Simulation summary

Q: What does GGA-PBEsol give for NiAu2AgSn4 (space group P2/m)?
A: The ⟨d⟩ from the Ni site to its 8 NNs is 2.666 angstrom.